DFT results

[r²SCAN] trigonal MoAlGe (space group P3_212, No. 153): shear modulus of elasticity = 121 GPa, E = 296 GPa
[r²SCAN] trigonal Ra2CaO3 (space group P-3m1, No. 164): shear modulus of elasticity = 35 GPa, E = 92 GPa
[r²SCAN] orthorhombic Li2SiS3 (space group Cmc2_1, No. 36): shear modulus of elasticity = 19 GPa, E = 49 GPa
[r²SCAN] ThTaN3 (space group Pnma): shear modulus of elasticity = 141 GPa, E = 358 GPa
[r²SCAN+rVV10] BaB2S4 (space group Cc): shear modulus of elasticity = 20 GPa, E = 50 GPa
[r²SCAN] tetragonal Cd4OS3 (space group I-42m, No. 121): shear modulus of elasticity = 17 GPa, E = 46 GPa
[r²SCAN] rock-salt LaTe (space group Fm-3m): shear modulus of elasticity = 23 GPa, E = 62 GPa
[r²SCAN] trigonal Ti6Ga2H (space group P-3m1, No. 164): shear modulus of elasticity = 48 GPa, E = 128 GPa